Simulation summary

Calculations on an inhibitor layer of butanal (bound by butanal → C4H8O*) on Cu2O(100) slab with 5.6 bridge-bonded OH per nm² (native Cu oxide model) (lateral cell area: 1.43 nm²) with rev-vdW-DF2//r²SCAN+rVV10 (remark: r2SCAN+rVV10 missed its lab check on layers' densities and losses; sensitive to the site; this layer may not form) yield a ΔE_rxn per added molecule, 4.2 → 4.9 nm⁻² of -0.23 eV and a ΔE_rxn per added molecule, 4.9 → 5.6 nm⁻² of 0.33 eV.